Computed values

Al3BaNaN4 (P-1, No. 2)
functional: DFT-HSE06
volume: 12.8 A^3/atom

Sr2ScHf2ON4 (R3m)
functional: DFT-r2SCAN
net spin moment: 0.00 μB per atom

Ni7Si (Fm-3m, No. 225)
functional: DFT-PBEsol
theoretical band gap: 0.00 eV

Cd10P2O4S9F4 (I-4, No. 82), (001) face
functional: band alignment in G0W0 (on r2SCAN's bands)
IP (G0W0, most stable surface): 8.46 eV
E_vac − E_CBM (G_0W_0): 5.88 eV

Pt3MnNa2 (R-3m, No. 166)
functional: DFT-r2SCAN
net spin moment: 0.00 μB per atom

In2Na2SiSe6 (Cc, No. 9), (201) face
functional: r2SCAN+rVV10
remark: perhaps lowered by a distortion
surface formation energy: 0.44 J m-2

Rh4Sr3 (Immm, No. 71)
functional: DFT-PBEsol
volume: 24.8 A^3/atom

Ba3NTe (Imma, No. 74)
functional: DFT-r2SCAN
elastic shear modulus: 8 GPa
E: 21 GPa

(N2O)(SO2F2)3 (P1)
functional: r2SCAN+rVV10
volume: 14.0 A^3/atom

GaHg2AgSe4 (I-4, No. 82)
functional: DFT-HSE06
theoretical smallest direct band-gap energy E_g,dir: 0.48 eV
theoretical SOC-corrected band gap: 0.38 eV
crystallographic density D_x: 6.82 g cm⁻³
ΔE vs. competing phases: 9 meV/atom

VAlO3 (R3c, No. 161)
functional: DFT-HSE06
highest magnetic moment on any atom: 1.55 μ_B
magnetisation μ_0M: 0.50 T
energy by which FM order is favored over the best competing order: 5 meV per magnetic atom

Co2K3Se3F (Amm2, No. 38)
functional: r2SCAN+rVV10
crystallographic density D_x: 3.37 g cm⁻³
E_coh per atom: 3.47 eV per atom

InIr2O6 (Cmmm)
functional: SCAN
remark: the magnetic order is undecided
highest magnetic moment on any atom: 0.58 μ_B
magnetisation μ_0M: 0.18 T
magnitude of the spin polarisation of the Fermi-level density of states: 39 %

CoCuTe2 (P3m1, No. 156)
functional: r2SCAN+rVV10
volume: 21.1 A^3/atom

Nb3C2HS (P-3m1)
functional: DFT-r2SCAN
crystallographic density D_x: 6.46 g cm⁻³
ΔE vs. competing phases: 75 meV/atom
E_coh per atom: 6.39 eV per atom
D(E_F): 0.51 per eV per atom

CaCN2 (R-3m, No. 166)
functional: r2SCAN+rVV10
crystallographic density D_x: 2.32 g cm⁻³
ΔE vs. competing phases: -451 meV/atom
E_coh per atom: 5.94 eV per atom
observed: density 2.29 g/cm³ (given as specific gravity)